Calculated properties

Compound	Space group	Case	Functional	Remark	Computed Eg [eV]	experimental value
(010) In2Ga2BAs5 surface	Cm, no. 8	5.9 Å film	HSEsol	-	0.7	-
Y2MnS4	Fd-3m	-	PBEsol	-	0.6	-
(100) NbCrTe5 surface	P2_1/m, no. 11	8.8 Å film	MS-B86bl	-	0.0	-
Na2LiRhH6	Fm-3m, no. 225	-	DD-r²SCANH	-	5.3	-
Rh4As4TeSe3	R3, no. 146	-	HSE06	-	1.3	-
Li3PrSb2	P-3m1	-	HSE06	-	0.0	-
MgGa2	-	slab cut parallel to the (0001) plane, about 10 Å thick, with Sn for the outermost Ga	PBEsol	-	0.0	-
ordered NiTe0.5Se1.5	R-3m, no. 166	2D sheet, 1 layer	r²SCAN+rVV10	-	0.0	-
(0001) PtAg surface	R-3m, no. 166	9.4 Å film	HSE06	-	0.0	-
(001) orthorhombic LuFeO3 surface	-	10.1 Å film	PBEsol+DMFT	-	3.3	bulk LuFeO3 (orthorhombic perovskite, Pnma): optical gap = 2.06 eV (powder, UV-visible absorbance)
(100) CaMnRhP2 surface	I-4m2, no. 119	3.9 Å film	r2SCAN	doubtful: so small a gap may close between the k-points	0.1	-
Ta2AuAl	P4mm, no. 99	-	HSE06	-	0.0	-
AlGaS2Se	Cm, no. 8	-	HSE06	-	2.1	-
ZrCuSn	P6_3mc, no. 186	-	PBEsol	-	0.0	-
(110) Ir2Rh surface	P4/mmm, no. 123	7.6 Å film	HSE06	-	0.0	-
Mg4TeS3O16	P-43m, no. 215	-	HSE06	-	5.5	-